A Pd_Au center in hexagonal ZrAuCu (P-6m2, hexagonal) (x_Pd = 16.7%) was studied in PBEsol, where its electronic DOS in a window of about ±0.4 eV centered on the Fermi energy equals 0.678 states/eV per atom.
Within DD-r²SCANH, a S_O center (site 5 of 7) in monoclinic Zn3Mo2O9 (P21/m, monoclinic) (1 of 36 replaced) (remark: doubtful: the step to a band edge, which was taken from another method's bands, may not hold here) is found to have a calculated largest gap near E_F of 5.296 eV and a calculated electronic gap between occupied and empty levels of 5.296 eV.
Within HSE06, a Cd_Li center in orthorhombic Rb2LiAs (Cmcm, orthorhombic) (1 of 8 replaced) is found to have a calculated largest gap near E_F of 1.017 eV and a calculated electronic gap between occupied and empty levels of 0.000 eV.
Within HSE06, the (010) surface of LiC2HO2 (P-1) (9.4 Å film) is found to have an electron affinity χ of 2.60 eV.
Within HSE12s, a (010)-oriented surface of orthorhombic Fe3B (Pnma, orthorhombic) (6.5 Å thick) is found to have a calculated band gap of 0.00 eV.
A Pb_Zn center in chalcopyrite ZnSiP2 (I-42d, tetragonal) (1 of 8 replaced) was studied in optB88-vdW (remark: doubtful), where its net spin magnetic moment per cell equals 0.231 μ_B and its highest spin moment of any atom equals 0.037 μ_B.
Within r2SCAN, a neutral Nb vacancy (3-fold site) in Nb2VWC3 (R3m) (28-atom cell, from the pure elements) is found to have an E_form of 3.20 eV.
Within TM, a Vac_As^{×} center in tetragonal ZrPd5As (P4/mmm, tetragonal) (28-atom cell, μ_i = μ_i(pure element)) (remark: doubtful: it includes the strain energy of another functional's geometry) is found to have an E_form of 1.73 eV.
tetragonal IrAu8 (I4/mmm, tetragonal) was studied in r²SCAN-L (remark: doubtful: it includes the strain energy of another functional's geometry), where its formation energy equals 0.15 eV per atom.
A (010)-oriented surface of orthorhombic La2SnO5 (Pbam, orthorhombic) (9.7 Å thick) was studied in HISS, where its ionisation energy equals 5.70 eV.
A Zr_Nb center in tetragonal TiNb2Sn (P42/mmc, tetragonal) (1 of 16 replaced) was studied in LDA (remark: doubtful: it includes the strain energy of another functional's geometry), where its substitution energy equals -0.12 eV.
Within HSE06, a Tl_Al center in trigonal SrInAlGe2 (P3m1, trigonal) (1 of 9 replaced) is found to have an electronic DOS in a window of about ±0.4 eV centered on the Fermi energy of 0.093 states/eV per atom.
Within TM, Ir12CoNi2 (I4/m) is found to have a magnetic moment per atom of 0.22 Bohr magnetons per atom.
An Y_Ta center in trigonal TaSn3SSe7 (P3m1, trigonal) (1 of 4 replaced) was studied in rVV10, where its substitution energy equals -3.25 eV.
A (110)-oriented surface of cubic VMnFeGa (F-43m, cubic) (6.0 Å thick) was studied in BEEF-vdW (remark: doubtful), where its electron work function equals 4.72 eV.
Within r2SCAN, a Ni_Cu center (site 2 of 2) in gamma′-Cu3Al (1 of 24 replaced) is found to have a substitution energy of -0.33 eV.